{"compound": "Bi2IBr", "space_group": "C2/m", "method": "r2SCAN+rVV10", "ΔE_f [eV atom⁻¹]": -0.43}
{"compound": "thulium monoantimonide", "space_group": "Fm-3m", "method": "PBEsol", "PBEsol (∂P/∂T)_V at room temperature [MPa/K]": 2.06}